Simulation summary

With HISS, we obtain for intermetallic CuAuSn (#139) a N(E) within ~0.4 eV of EF of 0.228 states/eV per atom.

Calculations on intermetallic Y3Ag2Al(10-10) (#164) (13.1 Å film) with r2SCAN+SOC yield a N(E) within ~0.2 eV of EF of 0.786 states/eV per atom.

With HSEsol, we obtain for intermetallic La3Pt2NiSn3(10-10) (#189) (19.7 Å film) a N(E) within ~0.2 eV of EF of 0.332 states/eV per atom.

With r²SCAN, we obtain for Ti2WCo3Al2Ge (#6) (remark: doubtful: the cell and its end members may not have kept one structure) a formation energy referenced to the Amm2 phases of Ti2WCo3Ge3 and Ti2WCo3Al3 of -8.262 meV per atom.

With N12, we obtain for intermetallic Y3RhGa3Sn2(10-10) (#189) (12.4 Å film) a workfunction of 3.05 eV.

With SG4, we obtain for tantalum vanadium nitride (Ta8VN9) (#160) (far pair) (remark: doubtful: it includes the strain energy of another functional's geometry) an E_int of the pair (< 0 for attraction) of -0.030 eV.

Calculations on As substituting for O (site 1 of 4) in LaVO4 (P21/c) (1 in 16) with PBEsol+DMFT yield a maximum dynamically screened moment of a d shell in the paramagnetic state of 0.189 μB and a maximum short-time (τ = 0) d-shell moment of 1.536 μB.

With PBEsol+DMFT, we obtain for a nanosheet of zirconium vanadium sulfide (Zr3VS8) (#166) (2 layers) a maximum dynamically screened moment of a d shell in the paramagnetic state of 1.060 μB, a maximum short-time (τ = 0) d-shell moment of 1.901 μB and a quasiparticle mass renormalization of 1.913.

With r²SCAN, we obtain for a neutral germanium-on-palladium antisite defect (next to 4 Ge, 4 Ni, 4 Pd and 1 Si) in ordered PdNiGe0.5Si0.5 (#99) (24-atom cell, from the pure elements) a defect formation energy of 3.01 eV.

Calculations on intermetallic Ti3In(110) (#225) (4.6 Å film) with PET-OMat-S (machine-learned potential) (remark: doubtful: the cells may differ in a second way, such as a distortion that only some of them made, so their differences needn't come from the stated change) yield a surface formation energy of 1.32 J m-2.

Calculations on Hf substituting for Nb (site 1 of 3) in Ta5Nb3C2N2 (P3m1) (1 in 12) with r2SCAN-L yield a N(E) within ~0.4 eV of EF of 0.375 states/eV per atom.

Calculations on L21 ScNi2Ga(110) (8.4 Å film) with BEEF-vdW (remark: doubtful: it includes the strain energy of another functional's geometry) yield a surface formation energy of 1.37 J m-2.

Calculations on a gallium dopant on an aluminum site (site 2 of 2) in intermetallic La12AgAl3 (#123) (1 in 6) with HSE06 yield a N(E) within ~0.4 eV of EF of 1.019 states/eV per atom.

Calculations on a neutral zinc-on-silicon antisite defect (site 3 of 3) in calcium platinum zinc silicide (Ca2Pt3ZnSi4) (#115) (40-atom cell, from the pure elements) with r²SCAN yield a defect formation energy of 0.58 eV.

Calculations on the (11-20) surface of In2PAs (P-6m2) (3.9 Å film) with PBEsol+D3(BJ) (remark: doubtful: it includes the strain energy of another functional's geometry) yield a surface formation energy of 0.67 J m-2.

With PBEsol, we obtain for a neutral vacancy on the iridium sublattice in cubic potassium hexabromoiridate(IV) (36-atom cell, from the pure elements) a defect formation energy of 4.39 eV.